HSE06 predicts that Ca4ReN5 (I4) has a theoretical smallest direct gap of 2.57 eV, a theoretical band gap including spin-orbit coupling of 2.36 eV and a theoretical direct band gap with SOC of 2.50 eV.

HSE06 gives BaSr2CaCl8 (Pmmm) a theoretical smallest direct gap of 6.59 eV and a theoretical band gap including spin-orbit coupling of 6.59 eV.

HSE06 gives Ca2MnWO6 (P21/c) a theoretical smallest direct gap of 3.07 eV and a theoretical band gap including spin-orbit coupling of 2.98 eV.

HSE06 predicts that Na2BeSnCl6 (R3) has a theoretical smallest direct gap of 4.96 eV, a theoretical band gap including spin-orbit coupling of 4.86 eV and a theoretical direct band gap with SOC of 4.91 eV.

HSE06 gives Cs3NaRe6(CN)6Se8 (Pmn21) a theoretical smallest direct gap of 2.80 eV, a theoretical band gap including spin-orbit coupling of 2.61 eV and a theoretical direct band gap with SOC of 2.62 eV.

HSE06 gives LiYHf2N4 (Cmcm) a theoretical smallest direct gap of 1.46 eV, a theoretical band gap including spin-orbit coupling of 1.03 eV and a theoretical direct band gap with SOC of 1.47 eV.

HSE06 gives CoGa2TeO6 (C2/c) a theoretical smallest direct gap of 4.13 eV and a theoretical band gap including spin-orbit coupling of 4.01 eV.

HSE06 predicts that K2Pt(NO2)3Cl3 (P2_1/m) has a theoretical smallest direct gap of 4.08 eV, a theoretical band gap including spin-orbit coupling of 4.06 eV and a theoretical direct band gap with SOC of 4.10 eV.

GW (G₀W₀@r2SCAN) predicts that PtGeS3 (C2/m) has a theoretical smallest direct gap of 2.18 eV, a renormalisation factor Z at the valence-band maximum of 0.76, a quasiparticle renormalization factor Z at the CBM of 0.80, a theoretical band gap including spin-orbit coupling of 2.12 eV and a theoretical direct band gap with SOC of 2.12 eV.

HSE06 gives C13H15AlN2 (P-1) a theoretical smallest direct gap of 2.92 eV and a theoretical band gap including spin-orbit coupling of 2.84 eV.

HSE06 predicts that CsCrGe2Cl8 (P-3) has a theoretical smallest direct gap of 3.26 eV.

r2SCAN+U predicts that KMgPuCl6 (P-31c) has a theoretical smallest direct gap of 2.01 eV and a theoretical band gap including spin-orbit coupling of 1.88 eV.

HSE06 gives Rb2PaI6 (Fm-3m) a theoretical smallest direct gap of 3.21 eV.

HSE06 gives MgNi2Cl6 (C2/m) a theoretical smallest direct gap of 4.42 eV.

HSE06 predicts that B3 beryllium sulphide has a theoretical smallest direct gap of 6.79 eV and a theoretical band gap including spin-orbit coupling of 4.06 eV. As measured, it has a band gap of 5.5 eV.

HSE06 gives Pb7Br2F12 (P-6) a theoretical smallest direct gap of 5.22 eV, a theoretical band gap including spin-orbit coupling of 4.66 eV and a theoretical direct band gap with SOC of 4.76 eV.

HSE06 predicts that KHgBr2Cl (P2_1/m) has a theoretical smallest direct gap of 3.62 eV, a theoretical band gap including spin-orbit coupling of 3.30 eV and a theoretical direct band gap with SOC of 3.55 eV.

HSE06 predicts that C13H10Cl2O3 (P-1) has a theoretical smallest direct gap of 3.85 eV and a theoretical band gap including spin-orbit coupling of 3.84 eV.

GW (G₀W₀@r2SCAN) predicts that Sr4Bi2O (I4mm) has a theoretical smallest direct gap of 2.03 eV, a renormalisation factor Z at the valence-band maximum of 0.78, a quasiparticle renormalization factor Z at the CBM of 0.78, a theoretical band gap including spin-orbit coupling of 1.41 eV and a theoretical direct band gap with SOC of 1.52 eV.

HSE06 gives C12H9ClFNO3 (P-1) a theoretical smallest direct gap of 3.62 eV and a theoretical band gap including spin-orbit coupling of 3.48 eV.

HSE06 predicts that C40H28CuN2O6 (P-1) has a theoretical smallest direct gap of 2.27 eV.

HSE06 predicts that zinc hexafluorotitanate (Fm-3m) has a theoretical smallest direct gap of 6.68 eV and a theoretical band gap including spin-orbit coupling of 6.66 eV.

HSE06 predicts that Ag2MoO2F4 (C2/m) has a theoretical smallest direct gap of 2.45 eV and a theoretical band gap including spin-orbit coupling of 2.27 eV.

HSE06 predicts that Rb3Sm2TmTe6 (C2/m) (remark: 4f levels left out) has a theoretical smallest direct gap of 2.55 eV.

r2SCAN+rVV10 gives C13H8N2O5 (P-1) a theoretical smallest direct gap of 2.68 eV.

HSE06 predicts that LiDFP (C2/c) has a theoretical smallest direct gap of 7.89 eV and a theoretical band gap including spin-orbit coupling of 7.85 eV.

HSE06 predicts that SrNiCoF6 (P-31c) has a theoretical smallest direct gap of 5.20 eV.

HSE06 predicts that C29H33BNO2P (P1) has a theoretical smallest direct gap of 4.43 eV and a theoretical band gap including spin-orbit coupling of 4.38 eV.

HSE06 gives Na3PaSn2Se6 (C2/m) a theoretical smallest direct gap of 1.80 eV, a theoretical band gap including spin-orbit coupling of 1.61 eV and a theoretical direct band gap with SOC of 1.66 eV.

HSE06 gives MnWO3Cl2 (Cmcm) a theoretical smallest direct gap of 3.35 eV and a theoretical band gap including spin-orbit coupling of 3.33 eV.

HSE06 predicts that Cs2SrCd2O4 (C2/m) has a theoretical smallest direct gap of 2.84 eV and a theoretical band gap including spin-orbit coupling of 2.81 eV.

HSE06 predicts that K2CeMgSe4 (P2/m) has a theoretical smallest direct gap of 2.12 eV, a theoretical band gap including spin-orbit coupling of 1.73 eV and a theoretical direct band gap with SOC of 1.99 eV.